First-principles data

| compound | case | method | remark | net charge on N from ground-state IAO population analysis [e] |
|---|---|---|---|---|
| Si₃N₄ on polar-face GaN | N atom (bonded to 1 H at 1.04 Å, 1 N at 1.52 Å and 2 Si at 1.93 to 1.96 Å; 1.5 Å from the defect's centre; 2.2 Å into the amorphous Si3N4 from the interface at the Ga face (0001) of GaN) at an N dangling bond (backed by two Si and one Ga) (charge +1; 1.4 Å into the amorphous Si3N4 from the interface at the Ga face (0001) of GaN) in a stack | hybrid DFT (HSE06) | one small model of the interface | -0.53 |